Calculated properties

Formula; Symmetry; Case; Theory; Result
YInN2; P4/mmm; -; rev-vdW-DF2; DOS within ~0.4 eV of EF 0.046 states/eV per atom
ordered Si2.5Ge0.5N4; Pm; N-site O (site 5 of 8), substitution level 1/16; DFT-r2SCAN; "unit-cell edge length a 7.675 angstrom; b-axis lattice constant 2.952 angstrom; c-axis length 7.709 angstrom; average distance from the dopant site to its 3 nearest neighbors 1.803 angstrom; relative change in mean atomic volume 1.175 %"
InAlSe3; R3c; (11-20) surface, 13.3 Å film; HSE06@PBE; calculated smallest direct gap 1.651 eV
monoclinic SnK2Cl6; -; K-site Na, substitution level 1/8; vdW-DF-C09; "calculated max. energy gap near EF 2.811 eV; calculated occupied-unoccupied gap 2.811 eV"